Computed values

compound	space group	functional	max. atomic moment [Bohr magnetons]	spontaneous magnetization [T]	FM stabilisation energy against the most favourable competing order [meV per magnetic atom]
LiNiIrF6	No. 102	r²SCAN+U	1.75	0.00	-1